Simulation summary

With vdW-DF3-opt1, we obtain for tetragonal CdPb4S5 (I4/mmm, tetragonal) (remark: doubtful: it includes the strain energy of another functional's geometry) a heat of formation of -0.64 eV/atom.
With r2SCAN meta-GGA, we obtain for CoNiAg (P3m1) (remark: doubtful: it includes the strain energy of another functional's geometry) a heat of formation of 0.30 eV/atom.
Calculations on rhombohedral Cu2Ni2Zn (R-3m, rhombohedral) with PET-OMat-S (machine-learned potential) yield a heat of formation of 0.00 eV/atom.
With DFT-LDA, we obtain for trigonal AlAsIn2N2 (P3m1, trigonal) a heat of formation of -0.34 eV/atom.
Calculations on monoclinic Rb2SbScTe4 (P2/m, monoclinic) with DFT (PBEsol) yield a heat of formation of -0.87 eV/atom.
Calculations on trigonal Cd2Pb3SnTe6 (P-3m1, trigonal) (P-3m1 ordered phase, 17% dissimilar pairs) with HSE06 hybrid DFT yield a heat of formation of -0.40 eV/atom.
With TPSS, we obtain for Ag7Al (Fmmm) (remark: doubtful: it includes the strain energy of another functional's geometry) a heat of formation of -0.04 eV/atom.
With rev-vdW-DF2, we obtain for orthorhombic Se8VW3 (Pmm2, orthorhombic) a heat of formation of -0.58 eV/atom.
Calculations on tetragonal Cu3In4Sn (P4mm, tetragonal) with optB88-vdW yield a heat of formation of 0.15 eV/atom.
With DFT (PBEsol), we obtain for tetragonal AuCd2LaPt (P4/nmm, tetragonal) a heat of formation of -0.53 eV/atom.
Calculations on orthorhombic Ag2Cr (Cmcm, orthorhombic) with SevenNet-0 (machine-learned potential) (remark: not the ground state) yield a heat of formation of 0.32 eV/atom.
Calculations on orthorhombic Pt7Rh2 (Fmmm, orthorhombic) with SevenNet-l3i5 (machine-learned potential) yield a heat of formation of -0.03 eV/atom.
With DFT (PBEsol), we obtain for orthorhombic CuNi2Sn (Amm2, orthorhombic) a heat of formation of -0.17 eV/atom.
Calculations on cubic PdRhV6 (Pm-3, cubic) with rev-vdW-DF2 (remark: doubtful: it includes the strain energy of another functional's geometry) yield a heat of formation of -0.24 eV/atom.
With DFT (PBEsol), we obtain for monoclinic C3Cr2Hf2 (C2/m, monoclinic) a heat of formation of -0.61 eV/atom.
Calculations on monoclinic AgIn2KO2 (Cm, monoclinic) with r2SCAN meta-GGA yield a heat of formation of -1.02 eV/atom.